formula & method & remark & reaction energy for separately adsorbed reactants and products [eV] \\
\hline
dissociation step *CHC(O)CCHCO → *CHCC(CH)O + *CO on the (100) facet of Ir & rev-vdW-DF2 & not checked against measurements & -0.89 \\